Computed values

crystal & case & method & remark & result \\
\hline
decomposition of adsorbed RhH(CO)4 to adsorbed RhH(CO)3 and adsorbed CO on Rh(111) with 7.9 preadsorbed O atoms per nm² & A = 1.01 nm² & optB88-vdW//rev-vdW-DF2 & the same calculation in rev-vdW-DF2 missed its lab check on clean surfaces' barriers; a ligand is bound by another atom than usual; the layer rearranges into a higher form than its reference, and a lower one may exist; an adsorbed state may be short-lived; it may split as it lands; the search may have missed a lower arrangement of the layer; no saddle, and the path may rise further & barrier along the proposed path, relative to the adsorbed reactant 0.12 eV \\
bare anatase-phase TiO2 (101) substrate & O atom (bonded to C, and to Ti of the surface; accepting an H bond from O) of intact adsorbed acetylacetone (enol), θ = 0.86 nm⁻² & r2SCAN on r2SCAN+rVV10 geometries & - & initial-state Bader charge of O (no core hole) -1.23 e; Bader charge on O in the core-hole state, including the charge of the hole -0.75 e; core-hole-induced increase in the adsorbate's Bader electron count (overestimates CT) 0.13 \\